Si substituting for C close to the interface between SiO2 and 4H-SiC(11-20), 6.8 Å inside the 4H-SiC as measured from interface 2, site with 4 bonds to Si | hybrid DFT (HSE06) (remark: one site in one model; one charge is only metastable; this method missed its lab check) | E(+2/+1) − E_V in terms of the 4H-SiC valence band edge: -0.18 eV | depth of the +2/+1 charge transition level below the conduction band edge of 4H-SiC: 3.31 eV | thermodynamic charge-state transition energy (+2/+1) measured from the valence band top of amorphous SiO2: 1.96 eV | CTL (+2/+1) depth below the a-SiO2 CBM: 5.52 eV
OH-terminated amorphous HfO2 (6.7 OH nm⁻²), reaction Hf(NMe2)4 → HfC8H24N4(H)* (in which the surface's O-H bond parts, with what it took from the surface in brackets; Hf(NMe2)4 = tetrakis(dimethylamido)hafnium) at a full inhibitor layer of pivalic acid (bound by tBuCOOH + OH* → C5H9O2* + H2O; 3.3 per nm²), less one molecule per cell,, in-plane cell area 1.19 nm², pressure of the gas 10 Pa | transition-state theory on r2SCAN+rVV10 (remark: not checked against measurements; a product has no bond to the surface, and might desorb; an unconfirmed saddle; one patch of a glass that a learned potential made; the product can fall back, so it assumes a further step that takes 1 s; with estimated vibrations) | lg(r_net / s⁻¹) per site, competing pathways excluded, T = 150 °C: -15.2 | lg(r_net / s⁻¹) per site, competing pathways excluded, T = 250 °C: -16.3 | lg(r_net / s⁻¹) per site, competing pathways excluded, T = 350 °C: -17.0
OH-terminated amorphous SiO2 (4.1 OH nm⁻²), reaction O-H* + MoCl5 → O-MoCl4* + HCl at a full inhibitor layer of 2,2,6,6-tetramethyl-3,5-heptanedione (enol) (bound by Hthd + OH* → C11H19O2* + H2O; 1.4 per nm²), less one molecule per cell,, simulation cell cross-section 1.45 nm² | r2SCAN+rVV10 (remark: not checked against measurements; one patch of a glass that a learned potential made; the slab has a lower form) | reaction energy from the separated reactants to the separated products: -0.20 eV
gas-phase reaction P(NHtBu)3 → P(NHtBu)2 + NHtBu | a collision-limit estimate on r2SCAN-D4//PBE0-D3(BJ) (remark: not checked against measurements) | upper-limit estimate of log10(k_∞ / s⁻¹) at T = 200 °C: -9.5 | upper-limit estimate of log10(k_∞ / s⁻¹) at T = 300 °C: -4.0 | upper-limit estimate of log10(k_∞ / s⁻¹) at T = 400 °C: -0.2
a-In-Zn-O (In:Zn = 5:1) containing an O_i defect, peroxide configuration when the defect charge is 0, one O coordinated to In at 2.13 and 2.21 Å, the other to In at 2.14, 2.33 and 2.63 Å | DD-PBE0 (remark: a learned potential made the glass; not checked against measurements, and a related check on crystals missed; one site in one model) | (0/2-) defect level below the bottom of the conduction band: 0.65 eV | (0/2-) defect level above the top of the valence band: 1.74 eV
decomposition of surface-bound Ir(CH2CHCH2)3 to surface-bound Ir(CH2CHCH2)2(CH2CHCH) and hydrogen adatom on Ir(211) | rev-vdW-DF2 | r(C···H) of the scissile bond in the transition structure: 1.54 Å | ν_imag of the transition state (magnitude, slab frozen): 788 cm⁻¹ | net Bader charge of the adsorbate at the transition state: -0.24 e | ZPE correction to E_a,fwd: -0.11 eV
amorphous Ga2O3, O atom (neighbours Ga at 1.85 Å (which has 4 O), Ga at 1.89 Å (4 O), Ga at 1.96 Å (5 O); 3.46 Å from the defect) at an O vacancy holding one H (charge 0; as H on metal; the missing O was bonded to 3 Ga; nearest metals Ga at 1.6 Å, Ga at 2.0 Å, Ga at 2.1 Å, Ga at 3.3 Å and Ga at 3.4 Å) | DFT (r2SCAN) (remark: a learned potential made the glass; this form is never the stable one in HSE06) | s contribution to the local spin moment in the PAW sphere: 0.006 electrons | p-orbital spin population in the atom's PAW sphere: 0.036 electrons
Sc-substituted polar orthorhombic ZrO2 with Sc on 6.25% of cation sites and 1.56% of the O sites vacant to compensate it, epitaxially strained to the (111) plane of the polar phase at +3% biaxial strain, in its own lowest-energy orientation, single Zr30Sc2O63 SQS | r2SCAN+rVV10 (remark: not checked against measurements; the polar phase is strongly distorted; the best-oriented polar phase is strongly distorted) | energy difference from the polar Pca2_1 film, E − E_film(Pca2_1): 0.0 meV per formula unit
F_O defect in a free-standing SnO monolayer | r2SCAN+rVV10 (remark: not checked against measurements) | formation energy when neutral (from F2 gas and O2 gas): 0.31 eV
CoCp(CO)2 adsorbed on bare Si(100), with buckled dimers (p(2×2)), 0.85 intact molecules per nm² | r2SCAN+rVV10 (remark: this method missed its lab check; partly dissociated, with a bond stretched by over 18%) | ΔE_ads (negative means binding): -2.10 eV
amorphous Si3N4 with 4.3 × 10¹⁴ F/cm² and 4.3 × 10¹⁴ NH/cm², reaction MoCl5 → MoCl4* + Cl* (opening one of the surface's Si-N bonds), simulation cell cross-section 1.16 nm² | r2SCAN+rVV10 (remark: one patch of a glass that a learned potential made; the slab has a lower form) | transition-state Bader charge of the reacting Si atom: 3.08 e | transition-state Bader charge of the reacting N atom: -1.64 e | transition-state Bader charge of the reacting Mo atom: 2.14 e | transition-state Bader charge of the reacting Cl atom: -0.71 e
hydrolysis of the Si–Ge bond in the SiGe cluster model SiH(GeH3)(OH)-GeH3 by H2O in aqueous solution, microsolvated by 3 additional waters, in pure water, direct adduct-free channel | ωB97M-V/SMD//B3LYP-D4 (remark: this method missed its lab check; in ωB97M-V/SMD it lies below a neighboring minimum, so is no barrier from that side) | G_rel of the 2nd TS (H transfer, 25 °C, reference: reactants at infinite separation): 58.6 kJ/mol